First-principles data

With r2SCAN, we obtain for an H atom (of a hydroxyl; nearest O at 0.973 and 2.07 Å; its O has Ga at 1.88 Å (which has 4 O), Ga at 1.93 Å (5 O)) at interstitial H (charge +1; as a hydroxyl; nearest metals Ga at 2.5 Å, Ga at 2.6 Å, Ga at 2.7 Å, Zn at 2.9 Å and Ga at 2.9 Å) in gallium zinc oxide (amorphous, 2 Ga per 1 Zn) (remark: such values missed their lab check, which had only other elements; a learned potential made the glass; includes a lasting rearrangement of the glass) a quadrupole coupling C_Q of ²H of 0.269 MHz and a field-gradient asymmetry η of 0.08.

With HSE06 on r2SCAN geometries, we obtain for an H atom (neighbours Ga at 1.56 Å (which has 3 O); nearest O at 2.35 and 2.59 Å) at interstitial H (charge -1; as H on metal; nearest metals Ga at 1.6 Å, Ga at 2.6 Å, Ga at 2.7 Å, Ga at 2.8 Å and Zn at 2.9 Å) in gallium zinc oxide (amorphous, 5 Ga per 1 Zn) (remark: such values missed their lab check, which had only other elements; a learned potential made the glass; usually not the lowest form at this charge) a quadrupole coupling C_Q of ²H of 0.072 MHz and a field-gradient asymmetry η of 0.07.

With r2SCAN, we obtain for an H atom (neighbours Ga at 1.63 Å (which has 4 O), Ga at 1.74 Å (4 O); nearest O at 2.28 and 2.47 Å) at an O vacancy holding one H (charge +1; as H on metal; the missing O was bonded to 3 Ga; nearest metals Ga at 1.7 Å, Ga at 1.9 Å, Ga at 2.2 Å, In at 3.2 Å and Ga at 3.7 Å) in indium gallium oxide (amorphous, 1 In per 2 Ga) (remark: such values missed their lab check, which had only other elements; a learned potential made the glass; includes a lasting rearrangement of the glass) a quadrupole coupling C_Q of ²H of 0.063 MHz and a field-gradient asymmetry η of 0.67.

Calculations on an H atom (of a hydroxyl; nearest O at 0.973 and 1.93 Å; its O has Ga at 1.92 Å (which has 5 O), Ga at 1.92 Å (5 O)) at an O vacancy holding two H (charge +2; as one H on metal and a hydroxyl; the missing O was bonded to 2 Ga and 1 Zn; nearest metals Ga at 1.8 Å, Ga at 1.9 Å, Zn at 2.6 Å, Ga at 2.9 Å and Ga at 3.7 Å) in amorphous In-Ga-Zn oxide (In:Ga:Zn = 1:4:1) with LAK on r2SCAN geometries (remark: such values missed their lab check, which had only other elements; a learned potential made the glass) yield a quadrupole coupling C_Q of ²H of 0.260 MHz and a field-gradient asymmetry η of 0.08.